hexagonal GaVC2 (P6_3mc) by DFT (PBE) => atomic volume 12.2 Å³/atom